Within DFT-r2SCAN, the (101) face of Au4Cu (I4/mmm) (11.3 Å film) is found to have a work function φ of 4.97 eV.

A (100) film of Mg2Ru2Sn (about 10 Å thick (on the ordered crystal's own axes), with Zn for the outermost Mg) was studied in DFT-HSE06 (remark: doubtful: the cells may be in different spin or electronic states, so their differences needn't come from the stated change), where its work function φ equals 4.28 eV.

The (010) surface of Ru2PtCuAl2 (Cmmm) (12.6 Å film) was studied in DFT-r2SCAN, where its work function φ equals 4.93 eV.

Within BEEF-vdW, a (010) surface slab of LaRu2B2 (about 9 Å thick) is found to have a work function φ of 4.18 eV.

The (010) face of Ni2GeSi (Pmc2_1) (5.6 Å film) was studied in DFT-r2SCAN, where its work function φ equals 4.37 eV.

The (110) face of RuSbP (Pmn2_1) (10.6 Å film) was studied in DFT-HSE06, where its work function φ equals 4.65 eV.

Within DFT-r2SCAN, the (010) face of WMoGe2Si2 (Amm2) (4.6 Å film) is found to have a work function φ of 4.44 eV.

The (001) face of SrMg2Ag (Cmcm) (16.9 Å film) was studied in mTASK, where its work function φ equals 2.94 eV.

Within r²SCAN+D3(BJ)+SOC, the (110) surface of Hf3ZrRh2 (P4/mmm) (4.6 Å film) is found to have a work function φ of 3.91 eV.

Within DFT-r2SCAN, the (110) face of NbMo (Fd-3m) (9.0 Å film) is found to have a work function φ of 4.43 eV.

The (10-10) face of Pt3GeBi5 (P31m) (22.7 Å film) was studied in HSE12, where its work function φ equals 4.27 eV.

Within mBEEF, a 2D sheet of Co2AsTe2 is found to have a work function φ of 4.94 eV.

The (100) face of Ge11C (C2) (12.2 Å film) was studied in DFT-HSE06 (remark: doubtful), where its work function φ equals 4.39 eV.

Within r²SCAN+D3(BJ), the (10-10) face of Mo2Zn (P-3m1) (15.3 Å film) is found to have a work function φ of 3.90 eV.

The (110) face of BaCd2 (Imma) (6.6 Å film) was studied in r²SCAN+rVV10+SOC, where its work function φ equals 2.89 eV.

The (10-10) face of TiCu3Al2 (P6_3/mmc) (7.1 Å film) was studied in r²SCAN+rVV10, where its work function φ equals 4.41 eV.